First-principles data

crystal, functional, remark, "log10 of the forward rate constant in s⁻¹ at 200 °C, per site at unit coverages", "log10 of the forward rate constant in s⁻¹ at 300 °C, per site at unit coverages", "log10 of the forward rate constant in s⁻¹ at 400 °C, per site at unit coverages", log10 of the backward rate constant in site⁻¹ s⁻¹ at 300 °C and unit coverages
surface step Mo(OH)* + H* → Mo* + H2O* on a Mo(111) surface, harmonic transition-state theory on optB88-vdW//rev-vdW-DF2, "the same calculation in rev-vdW-DF2 missed its lab check on barriers; the saddle is only one stage's, and another may be higher; DFT didn't follow the whole path", -6.4, -3.0, -0.5, 9.6